First-principles data

mBEEF gives Ag6Au2TeSe3 in R3 (remark: doubtful: it includes the strain energy of another functional's geometry) an energy relative to the composition-weighted average of Ag3AuSe2 and Ag3AuTe2 in their R32 forms of -1.463 meV atom⁻¹.

r2SCAN+D4 predicts that rhombohedral Ag6Au2Te3Se in R3 (remark: doubtful: it includes the strain energy of another functional's geometry) has an energy relative to the composition-weighted average of Ag3AuSe2 and Ag3AuTe2 in their R32 forms of 0.924 meV atom⁻¹.